crystal & space group & system & functional & remark & result \\
\hline
bixbyite In₂O₃ & - & hydrogen on the oxygen site (H_O), in the q = +1 charge state & r2SCAN & rough, as an atom is too loosely held to be harmonic & stretching force constant between H and In (the nearest In) 0.8 eV/Å²; stretching force constant between H and In (the 2nd nearest In) -0.1 eV/Å²; stretching force constant between H and In (the 3rd nearest In) -0.5 eV/Å²; stretching force constant between H and In (the 4th nearest In) -0.9 eV/Å² \\
chlorine substituting for oxygen in amorphous indium gallium zinc oxide (In:Ga:Zn = 1:2:1) & - & in place of an O atom that had two Ga neighbors at 1.84 and 1.87 Å and one Zn neighbor at 2.33 Å & HSE06 & a learned potential made the glass; not checked against measurements; one site in one model & reaction energy of filling the O vacancy (negative if favourable) (from ½Cl2, charge 0 when empty and +1 when filled, Fermi level at the conduction band minimum) -2.21 eV; reaction energy of filling the O vacancy (negative if favourable) (from ½Cl2, charge +2 when empty and +1 when filled, Fermi level at the conduction band minimum) -2.34 eV \\
BaPd2P4 & I4/mmm & r2SCAN structure & HSE06 + Boltzmann transport with a constant relaxation time & the same calculation in r2SCAN missed its lab check on Hall coefficients for a constant mean free path & ordinary weak-field Hall coefficient at 295 K (negative if electron-like) (field along a) -0.506 ×10⁻¹⁰ m³/C; ordinary weak-field Hall coefficient at 295 K (negative if electron-like) (field along c) 28.8 ×10⁻¹⁰ m³/C; ordinary weak-field Hall coefficient at 295 K (negative if electron-like) (averaged over directions) 9.26 ×10⁻¹⁰ m³/C \\
amorphous-phase InGaZnO₄ & - & Ga atom (bonded to 4 O at 1.80 to 1.92 Å), pristine, quenched model 4 & r2SCAN with semicore states & such values missed their lab check; a learned potential made the glass & quadrupole coupling C_Q of ⁷¹Ga 24.3 MHz \\
Cu & #225 & F adatom on the (111) surface, F* on the hcp site in the middle of the terrace (CN = 3 to terrace Cu), one adsorbate per 7.6 Å step length, non-reconstructed (332) vicinal slab, 11.7 Å terraces, close-packed B-step with a triangular microfacet & RPBE on rescaled PBEsol geometries & not checked against measurements & energy relative to its best terrace site 0.03 eV \\
reaction Ru(acac)3* → Ru(CH3C(O)CHC(CH2)O)(acac)2* + H* on Ru(0001) precovered with 7.5 H per nm² & - & 1.59 nm² cell, acac: acetylacetonate & rev-vdW-DF2 & this method missed its lab check on clean surfaces' barriers & activation barrier from the adsorbed reactant 0.17 eV; energy of the transition state less that on the clean surface, both relative to the gas 0.45 eV \\
the reaction Mo(PhEt)* + O* → Mo(cyclo[C(CHCH3)CHCHCHCHCH])* + OH* on Mo(110) & - & PhEt: ethylbenzene & harmonic transition-state theory on r2SCAN+rVV10//rev-vdW-DF2 & the same calculation in rev-vdW-DF2 missed its lab check on barriers & log10 of the forward rate constant in s⁻¹ (200 °C, per site at unit coverages) 0.5; log10 of the forward rate constant in s⁻¹ (300 °C, per site at unit coverages) 2.6; log10 of the forward rate constant in s⁻¹ (400 °C, per site at unit coverages) 4.2; log10 of the backward rate constant in s⁻¹ (300 °C, per site at unit coverages) 7.2 \\
intermetallic Al₂Sc & #227 & interstitial chlorine atom (Clᵢ) & RPBE & not checked against measurements & formation energy relative to that of Cl's most stable site (extreme Al-rich limit, where a native defect costs no energy) 1.67 eV; formation energy relative to that of Cl's most stable site (extreme Sc-rich limit, where a native defect costs no energy) 1.42 eV; formation energy relative to that of Cl's most stable site (chemical potentials midway between their two extremes) 0.96 eV \\
Ir (111), bare & - & full inhibitor layer of aniline (bound by aniline → aniline*), 1.59 nm² surface unit cell, packing density 1.3 molecules/nm² & r2SCAN+rVV10 & one more molecule would fit & work function 3.57 eV \\
a (001) superlattice of rutile TiO2 and GeO2 & - & 3 and 1 cation planes in turn, stress-free, space group Amm2, the ideal rutile cell's axes a ≤ b & PBEsol & not checked against measurements; the cell is polar, so this may be a frozen ferroelectric's response; undoped rutile TiO2 comes out much too soft & ionic polarization from formal charges 16.9 μC/cm² \\
gas-phase ligand-exchange reaction IrF₆ + Zn(C₂H₅)₂ → Ir(C₂H₅)F₅ + Zn(C₂H₅)F & - & - & ωB97X-D3(BJ) & - & transition-state entropy at 298 K and 1 bar (relative to the separated reactants, quartet path, step 2 of 2) -135.6 J/(mol K); zero-point contribution to the transition-state enthalpy (relative to the separated reactants, quartet path, step 2 of 2) -4.0 kJ/mol \\
Hf-O cleavage reaction in the wet etch of Hf silicate by aqueous OH⁻ (model cluster Hf(OH)₃-OSi(OH)₃) & - & reactants plus 3 explicit H2O, etchant conc. 1 M, hydrolysis route & LC-ωPBE-D3(BJ)/SMD//B3LYP-D4 & this method missed its lab check; the change with temperature is unreliable; the metal has fewer neighbors than in many solids, so may react far more easily than its film; the metal may hold too few waters; ωB97M-V's barriers on metals are below measured ones; forms with a further bridge, which can be much lower, were left out & log10 of the Eyring rate per bond in s⁻¹ (80 °C, 1 mol/L of etchant) 4.9 \\
monoclinic HfO2 & P21/c & C on O's site next to interstitial H, charge -1, at a 4-fold site of O, C1 symmetry, local vibrational mode: the highest of 2, mainly a stretch of C-H & r2SCAN & - & anharmonic fundamental wavenumber (along this mode alone) 2793 cm-1; anharmonic first-overtone wavenumber 5459 cm-1; anharmonic fundamental wavenumber (with D in place of H) 2080 cm-1; anharmonic H/D wavenumber ratio 1.343; anharmonic change of the wavenumber (from the harmonic one) -4.4 % \\
freestanding Hf₀.₅Zr₀.₅O₂ membrane with (110) faces and 6 cation layers, derived from the tetragonal P42/nmc polymorph & - & indexed on a 3.6 × 3.6 × 5.2 Å cell, Hf and Zr in alternate planes, 2×1 cell, bare, held to its symmetry & LDA on r2SCAN+rVV10 geometries & not checked against measurements & energy of the crystal that it was cut from relative to the bulk monoclinic (P21/c) phase 84.7 meV per cation \\
Si-terminated IrSi(011) with one Ir atom 0.8 Å below the surface replaced by Sb & - & antimony atom shifts off its nominal site on relaxing, crystal axes b < a < c & RPBE on rescaled rev-vdW-DF2 geometries & the same calculation in rev-vdW-DF2 missed its lab check on pure metals; metastable, as the impurity lies lower away from the site & substitution energy (Sb taken from gaseous SbH3 minus 3/2 H2, Ir returned to solid Ir) -0.27 eV \\
(101) surface of α-cristobalite SiO₂ with a single-silanol density of 4.9 nm⁻² & - & N atom (in C4H13HfN2O; bonded to 2 C and Hf; one of 2 alike) of the adsorbed product of the step O-Hf(C5H5)(NMe2)2* + H2O → O-Hf(NMe2)2(OH)* + CpH (earlier: HfCp(NMe2)3 binds at O-H and loses NMe2 as HNMe2), surface concentration Γ = 0.61 nm⁻² & r2SCAN on r2SCAN+rVV10 geometries & the product may have lower forms & Bader charge of N (ground state) -1.28 e; Bader charge of N (with the core hole, counting its charge) -1.19 e; adsorbate's gain of Bader electrons with the core hole (which overstates the charge transfer) 0.13 \\
substitutional Si on an In site with added H near the amorphous HfO₂/amorphous In₂O₃ interface & - & in the amorphous In₂O₃, 3.1 Å away from interface 1 & HISS & one site in one model; includes a wider rearrangement of the stack; the same calculation in HSE06 missed its lab check & transition level above valence band of amorphous In2O3 (+4/+2) 1.86 eV \\
reaction cyclo[CH(SiH2)CHCHCHCH]* → cyclo[CH(SiH)CHCHCHCH]* + H* on Si-terminated C49-TiSi2(021) (axes a < c < b) & - & - & RPBE//rev-vdW-DF2 & the saddle has no imaginary mode on a rigid slab; the surface itself rearranges; the barrier may be too low, as DFT didn't follow the whole path & activation barrier from the adsorbed reactant 0.57 eV \\
gas-phase reaction Ru(CO)3 → Ru(CO)2 + CO & - & - & ωB97M(2)//PBE0-D3(BJ) & this method missed its lab check; a ground state's spin is unsure & bond dissociation enthalpy at 298 K 161.4 kJ/mol \\
the gas-phase dissociative ionization e⁻ + AlH(NMe3) → Al(NMe3) + H⁺ + 2 e⁻ & - & - & PBE0-D3(BJ)//ωB97X-D3(BJ) & not checked against measurements & thermochemical threshold energy at 0 K 16.56 eV \\
hcp Ru(0001) / D019 Al3Y(0001) junction & - & written bottom/top, 16:3 surface unit cells matched, mismatch strain up to 0.4%, each crystal twisted by 30° from the previous one (close-packed rows) & RPBE & the same calculation in r2SCAN missed its lab check; an idealized interface & work of adhesion (between the lower Ru and the upper Al3Y) 3.15 J/m² \\
amorphous form of HfOF₂ & - & reaction Hf* + 4 F* + CH4(g) → Hf vacancy + HfF3(CH3)(g) + HF(g) at a top Hf atom (originally bonded to 6 F), cell area 1.39 nm² & HSE06-D3(BJ)//r2SCAN+rVV10 & r2SCAN+rVV10 missed its lab check on which materials etch; one site of one small amorphous model & overall reaction energy per atom removed 4.69 eV \\
V_O in TiN(001)/a-HfO₂/TiN(001) with 5.2×10¹⁴ cm⁻² extra O & - & d = 2.1 Å from the electrode's outermost plane, interface 2, 2 Hf + 1 Ti coordination, 8.6×10¹³ cm^-2 & HSE06 & one site in one model; includes another atom's leaving its site & number of Bader electrons that the electrode gains from the defect 0.81 \\
gaseous CH3CHCO & - & 10 Pa partial pressure, N₂ buffer gas at 100 Pa & unimolecular rate theory on PBE0-D3(BJ) & the same calculation in ωB97M-V missed its lab check on main-group rates; faster routes may be missing; the fastest channel needs a change of spin, so may be far slower & log10 of an upper bound on the total one-step unimolecular decomposition rate in s⁻¹ (100 °C) -28.0; log10 of an upper bound on the total one-step unimolecular decomposition rate in s⁻¹ (200 °C) -18.6; log10 of an upper bound on the total one-step unimolecular decomposition rate in s⁻¹ (300 °C) -12.6; log10 of an upper bound on the total one-step unimolecular decomposition rate in s⁻¹ (400 °C) -8.4; temperature at which an upper bound on the total one-step unimolecular decomposition rate reaches 0.01 s⁻¹ 670 °C \\
bimolecular gas-phase insertion step SiH₂ + SiHCl₃ → SiH₃SiCl₃ & - & - & PW6B95-D3(BJ)//ωB97X-D3(BJ) & - & reaction enthalpy at 298 K -236.0 kJ/mol \\
reactant complex of the gas-phase oxidative addition Ir(acac) + SiH2Cl2 → Ir(SiH2Cl)(acac)Cl & - & singlet; acac: acetylacetonate & r2SCAN-D4//ωB97X-D3(BJ) & not checked against measurements & enthalpy at 298 K relative to the separated reactants -90.7 kJ/mol \\
amorphous In-Ga-Zn-O (In:Ga:Zn = 3:1:1) & - & O atom (bonded to 4 In at 2.12 to 2.38 Å), pristine, quenched model 3 & HSE06 on r2SCAN geometries & such values missed their lab check; a learned potential made the glass & quadrupole coupling C_Q of ¹⁷O 3.15 MHz \\
CH₂C(O)CHCHCHCH on the (111) surface of rhodium & - & - & rev-vdW-DF2 & this method missed its lab check & formation energy (against CH4(g), H2O(g) and H2(g)) 5.05 eV \\
isolated Ti atom on suspended defect-free single-layer 2H-WSe₂, strained 6% biaxially in tension & - & - & HSE06+rVV10 on r2SCAN+rVV10 geometries & not checked against measurements; may not be converged; a trap on the path costs more to leave; the highest hop lies on one face, not in the crossing; assumes that the spin changes freely & barrier to pass through the sheet from where it lands 0.59 eV \\
reaction chain-C6* → 2 CCC* on Al/Ni-terminated NiAl(110) & - & chain-C6: a chain of bare carbon atoms & optB88-vdW//rev-vdW-DF2 & the same calculation in rev-vdW-DF2 missed its lab check & activation barrier from the adsorbed reactant 1.44 eV \\
aqueous Si-Si bond oxidation reaction Si(OH)₃-SiH₃ + H₂O₂ (cluster model of silicon) & - & 2 extra explicit H2O, [etchant] = 1 M, multistep oxidation pathway & ωB97M-V/C-PCM//B3LYP-D4 & this method missed its lab check; in ωB97M-V/SMD it lies below a neighboring minimum, so is no barrier from that side & Gibbs energy of the first transition state relative to the separated reactants (Si-O forms and 2 H transfers, 25 °C) 86.9 kJ/mol; Gibbs energy of the second transition state relative to the separated reactants (H transfer, 25 °C) 87.3 kJ/mol \\
wurtzite GaN alloyed with B at 4.17% of the cation sites & - & (0001) growth plane, 0% biaxial strain, disorder represented by a single quasi-random Ga₄₆B₂N₄₈ supercell & LDA & the same calculation in r2SCAN+rVV10 missed its lab check & optical permittivity perpendicular to c 5.64; optical permittivity along c 5.82 \\